r²SCAN run on La2MnPt3Ga4 (P-4m2) finished: atomic volume = 19.6 A^3/atom
r²SCAN run on MgIr6Si4 (magnesium iridium silicide) (P-6m2, no. 187), iridium-193 Mössbauer spectra finished: mean IS (vs. metallic Ir) = -0.51 mm/s
r²SCAN run on LaAu3Al4 intermetallic (P4/mmm, no. 123) finished: N(E_F) with SOC = 0.44 per eV per atom
r²SCAN run on Mg3ZnBi (P21/m) finished: N(E_F) with SOC = 0.27 per eV per atom
r²SCAN+rVV10 run on C8H28Cu2N12O6S6 (P-1, no. 2) finished: atomic volume = 10.1 A^3/atom
r²SCAN run on RbMn(CN)3 (P21/c, no. 14) finished: mean Rb Bader volume = 28.5 Å^3, mean Mn Bader volume = 8.8 Å^3, mean C Bader volume = 11.2 Å^3, mean N Bader volume = 20.4 Å^3
r²SCAN run on RbYTe2O8 (C2/c, no. 15) finished: electron band mass = 0.54 mₑ
r²SCAN run on TaPt4Zn3 intermetallic (P4/mmm, no. 123) finished: N(E_F) with SOC = 0.30 per eV per atom, cohesive energy with SOC = 4.69 eV/atom
r²SCAN run on Ti2Cu4Zn3 (P-3m1) finished: 450 nm reflectance = 42 %, 550 nm reflectance = 42 %, 633 nm reflectance = 47 %, 650 nm reflectance = 48 %
r²SCAN run on SrRh3P3 (C2/m) finished: atomic volume = 18.4 A^3/atom
r²SCAN run on Ba2IrO4 (barium iridium oxide) (I41/acd, no. 142) finished: 11 component of the elastic stiffness tensor in Voigt notation = 222 GPa, 12 component of the elastic stiffness tensor in Voigt notation = 106 GPa, 13 component of the elastic stiffness tensor in Voigt notation = 69.9 GPa, 33 component of the elastic stiffness tensor in Voigt notation = 171 GPa, 44 component of the elastic stiffness tensor in Voigt notation = 39.4 GPa, 66 component of the elastic stiffness tensor in Voigt notation = 61.2 GPa
r²SCAN+rVV10 run on C15H14ClN3O5 (P-1, no. 2) finished: electric field gradient V_zz at Cl = 35.2 ×10²¹ V/m², Cl quadrupolar asymmetry parameter η_Q = 0.17, modulus of the chlorine nuclear quadrupole coupling e²Qq/h = 69.5 MHz, position of the highest-frequency peak in the chlorine NQR spectrum = 34.9 MHz
r²SCAN+rVV10 run on C24H23NO5S (P1, no. 1) finished: electric field gradient V_zz at N = -7.16 ×10²¹ V/m², N quadrupolar asymmetry parameter η_Q = 0.42, modulus of the nitrogen nuclear quadrupole coupling e²Qq/h = 3.54 MHz, position of the highest-frequency peak in the nitrogen NQR spectrum = 3.03 MHz, electric field gradient V_zz at S = 15.7 ×10²¹ V/m², S quadrupolar asymmetry parameter η_Q = 0.44
r²SCAN+rVV10 run on Tl2TiBr2Cl4 (C2/m, no. 12) finished: electric field gradient V_zz at Tl = 4.16 ×10²¹ V/m², Tl quadrupolar asymmetry parameter η_Q = 0.02, electric field gradient V_zz at Ti = 2.85 ×10²¹ V/m², Ti quadrupolar asymmetry parameter η_Q = 0.00, modulus of the titanium nuclear quadrupole coupling e²Qq/h = 17.0 MHz, position of the highest-frequency peak in the titanium NQR spectrum = 3.65 MHz
r²SCAN run on cubic perovskite BaGeO3 (Pm-3m, no. 221) finished: absorption cross section per unit volume of a small sphere in water from 400 to 700 nm = 4.1 μm²/μm³, absorption cross section per unit volume of a small sphere in water from 700 to 1350 nm = 3.0 μm²/μm³
r²SCAN run on NiPd14Sb (nickel palladium antimonide) (Amm2, no. 38) finished: 3d-projected local density of states at the Fermi level per eV per nickel atom = 0.95, 4d-projected local density of states at the Fermi level per eV per palladium atom = 1.07, 5s-projected local density of states at the Fermi level per eV per antimony atom = 0.090, 5p-projected local density of states at the Fermi level per eV per antimony atom = 0.24